1. La2Ir3Si [R-3m]: DFT (r2SCAN) plasma frequency 4.55 eV, rms Fermi velocity 5.25 ×10⁵ m/s, resistivity times mean free path 13.2 ×10⁻¹⁶ Ω m², lowest plasma frequency 4.15 eV, highest plasma frequency 5.25 eV, resistivity times mean free path along best axis 10.4 ×10⁻¹⁶ Ω m²
2. tetragonal Sc2Pd9Cu intermetallic [P4/mmm]: DFT (r2SCAN) plasma frequency 3.80 eV, rms Fermi velocity 2.86 ×10⁵ m/s, resistivity times mean free path 12.0 ×10⁻¹⁶ Ω m², lowest plasma frequency 3.16 eV, highest plasma frequency 4.08 eV, resistivity times mean free path along best axis 11.1 ×10⁻¹⁶ Ω m²
3. tetragonal LaNiAgSn2 intermetallic [P4/nmm]: DFT (r2SCAN) plasma frequency 4.39 eV, rms Fermi velocity 6.39 ×10⁵ m/s, resistivity times mean free path 17.3 ×10⁻¹⁶ Ω m², lowest plasma frequency 3.43 eV, highest plasma frequency 4.80 eV, resistivity times mean free path along best axis 14.5 ×10⁻¹⁶ Ω m²
4. Pt2CoAl [I4/mmm]: DFT (r2SCAN) plasma frequency 5.59 eV, rms Fermi velocity 8.23 ×10⁵ m/s, resistivity times mean free path 14.6 ×10⁻¹⁶ Ω m², lowest plasma frequency 4.81 eV, highest plasma frequency 6.88 eV, resistivity times mean free path along best axis 9.43 ×10⁻¹⁶ Ω m²
5. BaAg2AsSe4 [I222]: r²SCAN+rVV10 plasma frequency 1.85 eV, rms Fermi velocity 2.60 ×10⁵ m/s, resistivity times mean free path 40.5 ×10⁻¹⁶ Ω m², lowest plasma frequency 1.55 eV, highest plasma frequency 2.05 eV, resistivity times mean free path along best axis 33.6 ×10⁻¹⁶ Ω m²
6. Ag2Nb3TeS6 [Amm2]: DFT (r2SCAN) plasma frequency 2.07 eV, rms Fermi velocity 3.06 ×10⁵ m/s, resistivity times mean free path 36.4 ×10⁻¹⁶ Ω m², lowest plasma frequency 1.74 eV, highest plasma frequency 2.22 eV, resistivity times mean free path along best axis 31.6 ×10⁻¹⁶ Ω m²
7. orthorhombic La2PtGa5 intermetallic [Cmcm]: DFT (r2SCAN) plasma frequency 3.13 eV, rms Fermi velocity 5.24 ×10⁵ m/s, resistivity times mean free path 27.6 ×10⁻¹⁶ Ω m², lowest plasma frequency 2.72 eV, highest plasma frequency 3.33 eV, resistivity times mean free path along best axis 23.5 ×10⁻¹⁶ Ω m²
8. monoclinic Ba4Pd2Bi5 intermetallic [P2/m]: r²SCAN+rVV10 plasma frequency 2.79 eV, rms Fermi velocity 5.04 ×10⁵ m/s, resistivity times mean free path 35.6 ×10⁻¹⁶ Ω m², lowest plasma frequency 1.85 eV, highest plasma frequency 3.46 eV, resistivity times mean free path along best axis 24.7 ×10⁻¹⁶ Ω m²